Crystal & Case & Theory & Remark & E_segr vs interstitial solute in bulk RhAl (<0 = bound) [eV] \\
\hline
F interstitial at the Σ3 (111)[1-10] symmetric tilt grain boundary in CsCl-type RhAl & most stable interstitial site, one solute atom per 0.61 nm² & r2SCAN & not checked against measurements & -2.11 \\